DFT results

1. Ba2Ge2O7Zn (space group P-42_1m, tetragonal), substitutional aluminum on the germanium site (Al_Ge), at the chemical potential limit most favorable to the defect: r²SCAN with HSE06 band edges formation energy in the 0 charge state with the Fermi level at the valence band maximum 1.65 eV, formation energy in the -1 charge state with the Fermi level at the valence band maximum 3.29 eV
2. antifluorite Mg2Si, substitutional gadolinium on the magnesium site (Gd_Mg), at the chemical potential limit most favorable to the defect: r²SCAN with HSE06 band edges (remark: further charges may be stable) formation energy in the +1 charge state with the Fermi level at the valence band maximum 0.62 eV, formation energy in the 0 charge state with the Fermi level at the valence band maximum 1.17 eV